DFT results

compound	space group	system	measured	method	remark	electron effective mass m* [mₑ]
monoclinic ScInSi2O7	C2	-	-	GGA-PBE	-	0.53
MoSeTe	P63mc	sheet, 2 layers	-	rev-vdW-DF2	doubtful	0.65
BiSb3Se6	Cm	-	-	GLLB-SC	-	0.15
Sc2AsPO8	I-4m2	-	-	PW91	-	0.86
BiTeI	P63mc	sheet, 1 layer	-	rVV10	-	0.18
triclinic Be10ZnCdO12	P1	-	-	GGA-PBE	-	0.58
monoclinic Ge2SSe	P2_1/m	-	-	rev-vdW-DF2	-	0.25
rhombohedral Sn3SSe5	R3	two-dimensional (2D) nanosheet, thickness 1 layer	-	LDA	-	0.33
monoclinic HfZr2Si3O12	P2	-	-	GGA-PBEsol	doubtful	0.62
La4CrWO12	Amm2	-	-	optB88-vdW	doubtful	2.36
tetragonal MgZnF4	I4_1md	-	-	GGA-PBEsol	-	0.49
trigonal WTeMoO9	P3m1	-	-	GGA-PBE	-	0.60
monoclinic In2AlGaN4	Pm	-	-	LDA	-	0.14
monoclinic Y2ScInN4	Cm	-	-	GGA-PBE	-	0.38
zinc-blende InP	-	-	electron mass = 0.077 m_e (at Γ)	GLLB-SC	-	0.08
trigonal Sn3GeS4Se4	P3m1	two-dimensional (2D) nanosheet, 2-layer	-	PBE+D3(BJ)	-	0.36
Hg2GeO4	Fddd	-	-	PBE+D3	-	0.44
monoclinic HfZrTi2S8	P2	-	-	GGA-PBE	doubtful	0.76
InGa3S6	R3	-	-	GGA-PBE	doubtful: the gap is so narrow that the bands may be inverted	0.05
orthorhombic W2CrMoO12	Pmm2	-	-	GGA-PBEsol	doubtful	0.90
monoclinic In3GaScAlN6	Cm	-	-	r²SCAN	-	0.20
monoclinic SiGe3O8	P2	-	-	GGA-PBEsol	-	0.27
monoclinic ScInGaAlS6	Cm	-	-	revPBE	-	0.64
trigonal Cd2PbHg3S3Se3	P31m	-	-	WC	-	0.07
Sb2SeTe2	P21/m	-	-	GGA-PBE	-	0.13
cubic Zn4Te3Se	P-43m	-	-	PBE+U	-	0.08
alpha-GeSe	Pnma	-	-	rev-vdW-DF2	-	0.23
monoclinic Te2TiO6	P2_1/c	-	-	GGA-PBE	-	1.28
rhombohedral InGaS2	R3m	two-dimensional (2D) nanosheet, 4-layer	-	LDA	-	0.20
monoclinic Sn3Ge5S4Se4	Pm	two-dimensional (2D) nanosheet, 2-layer	-	r2SCAN+rVV10	-	0.32
triclinic Sc8AlGaN10	P-1	-	-	GGA-PBE	-	0.29
triclinic SnGeSeS3	P1	-	-	PBE+D3(BJ)	-	0.31